2H-PbI2 (P-3m1) was studied in r2SCAN+rVV10, where its ΔEf equals -0.73 eV atom⁻¹. Experiment gives it a formation enthalpy of -175.5 kJ/mol (trigonal, 298 K).
Within r²SCAN, HPC-Bi2O3 is found to have a ΔEf of -1.23 eV atom⁻¹. In experiments on Bi2O3 (monoclinic, P21/c), the formation enthalpy is -574 kJ/mol (298 K).